AlAu₃ (space group No. 140) | DFT (LDA) (remark: doubtful: it includes the strain energy of another functional's geometry) | ΔH_f -0.26 eV atom⁻¹